Relaxed structures from a DFT study of these cases:
- the reaction Mo(CO)* + CO(g) → Mo(CO)2* at the added Mo atom (originally bonded to 4 Mo) on Mo(110) with an adatom
- the added Mo atom (originally bonded to 4 Mo) carrying 1 CO on Mo(110) with an adatom
- the added Mo atom (originally bonded to 4 Mo) carrying 2 CO on Mo(110) with an adatom
- the reaction Mo(CO)2* → Mo(CO)2(g) at the added Mo atom (originally bonded to 4 Mo) on Mo(110) with an adatom
- the reaction Mo* + 2 CO(g) → Mo(CO)2(g) at the added Mo atom (originally bonded to 4 Mo) on Mo(110) with an adatom
- the etch reaction Mo(s) + 2 CO(g) → Mo(CO)2(g) of bulk Mo (Im-3m)

They can include metastable forms and reference structures, such as a clean host or a free molecule. Learned potentials proposed many of the starting structures, and made any amorphous part.

A molecule (2 C, 1 Mo and 2 O atoms, net moment 2 μB), relaxed in r2SCAN+rVV10:
5
pbc="F F F"
Mo -0.579 -1.044 -1.027
C -1.115 0.288 0.204
O -1.374 1.119 0.975
C 1.052 -0.402 -0.316
O 2.016 0.039 0.164
